Calculated properties

r²SCAN+rVV10//rev-vdW-DF2 run on HI on I-precovered Mo(321) (6.3 I/nm²), 1.11 nm² cell (remark: the same calculation in rev-vdW-DF2 missed its lab check on clean surfaces; an adsorbed state may be short-lived) finished: adsorption energy (negative values indicate binding) = -0.60 eV, E_ads − E_ads(clean surface), positive if weaker = 0.47 eV